First-principles data

At the r2SCAN meta-GGA level, Ag6CuSe4 (I-42m) shows an Ag 4d partial density of states at the Fermi level per eV per Ag atom of 0.12, a Cu 3d partial density of states at the Fermi level per eV per Cu atom of 0.24 and a Se 4p partial density of states at the Fermi level per eV per Se atom of 0.55.

According to r²SCAN+rVV10, Y2MgSb4 (P-4m2) has an Y 4d partial density of states at the Fermi level per eV per Y atom of 0.21, a Sb 5s partial density of states at the Fermi level per eV per Sb atom of 0.016 and a Sb 5p partial density of states at the Fermi level per eV per Sb atom of 0.31.

According to r2SCAN meta-GGA, NbRuTi4 (C2/m) has a Ti 3d partial density of states at the Fermi level per eV per Ti atom of 1.16, a Nb 4d partial density of states at the Fermi level per eV per Nb atom of 0.86 and a Ru 4d partial density of states at the Fermi level per eV per Ru atom of 0.20.

At the r2SCAN meta-GGA level, In3IrZr12 (P4/mmm) shows a Zr 4d partial density of states at the Fermi level per eV per Zr atom of 1.03, an Ir 5d partial density of states at the Fermi level per eV per Ir atom of 0.42, an In 5s partial density of states at the Fermi level per eV per In atom of 0.021 and an In 5p partial density of states at the Fermi level per eV per In atom of 0.25.

At the r2SCAN meta-GGA level, Ag13Pd3 (Amm2) shows a Pd 4d partial density of states at the Fermi level per eV per Pd atom of 0.24 and an Ag 4d partial density of states at the Fermi level per eV per Ag atom of 0.043.

At the r2SCAN meta-GGA level, Ga5Ni2Sr (Immm) shows a Sr 4d partial density of states at the Fermi level per eV per Sr atom of 0.20, a Ni 3d partial density of states at the Fermi level per eV per Ni atom of 0.30, a Ga 4s partial density of states at the Fermi level per eV per Ga atom of 0.032 and a Ga 4p partial density of states at the Fermi level per eV per Ga atom of 0.20.

According to r2SCAN meta-GGA, GaSc2Si (Amm2) has a Sc 3d partial density of states at the Fermi level per eV per Sc atom of 0.93, a Ga 4s partial density of states at the Fermi level per eV per Ga atom of 0.010, a Ga 4p partial density of states at the Fermi level per eV per Ga atom of 0.27 and a Si 3p partial density of states at the Fermi level per eV per Si atom of 0.16.

At the r2SCAN meta-GGA level, AgBa2In3Zn4 (P-4m2) shows a Ba 5d partial density of states at the Fermi level per eV per Ba atom of 0.60, an Ag 4d partial density of states at the Fermi level per eV per Ag atom of 0.035, a Zn 3d partial density of states at the Fermi level per eV per Zn atom of 0.008, an In 5s partial density of states at the Fermi level per eV per In atom of 0.034 and an In 5p partial density of states at the Fermi level per eV per In atom of 0.59.

At the r²SCAN+rVV10 level, La4SSbSe2 (Imma) shows a La 5d partial density of states at the Fermi level per eV per La atom of 0.74, a La 4f partial density of states at the Fermi level per eV per La atom of 0.17, a Sb 5s partial density of states at the Fermi level per eV per Sb atom of 0.002, a Sb 5p partial density of states at the Fermi level per eV per Sb atom of 0.12, a Se 4p partial density of states at the Fermi level per eV per Se atom of 0.063 and a S 3p partial density of states at the Fermi level per eV per S atom of 0.046.

According to r2SCAN meta-GGA, CaIrO3 (R-3c) has a Ca 3d partial density of states at the Fermi level per eV per Ca atom of 0.032, an Ir 5d partial density of states at the Fermi level per eV per Ir atom of 0.92 and an O 2p partial density of states at the Fermi level per eV per O atom of 0.19.

According to r2SCAN meta-GGA, GeLa4Pd3 (Pmm2) has a La 5d partial density of states at the Fermi level per eV per La atom of 0.86, a La 4f partial density of states at the Fermi level per eV per La atom of 0.092, a Pd 4d partial density of states at the Fermi level per eV per Pd atom of 0.093, a Ge 4s partial density of states at the Fermi level per eV per Ge atom of 0.018 and a Ge 4p partial density of states at the Fermi level per eV per Ge atom of 0.27.

According to r2SCAN meta-GGA, Au2In3Mg3 (P-62m) has an Au 5d partial density of states at the Fermi level per eV per Au atom of 0.050, an In 5s partial density of states at the Fermi level per eV per In atom of 0.10 and an In 5p partial density of states at the Fermi level per eV per In atom of 0.45.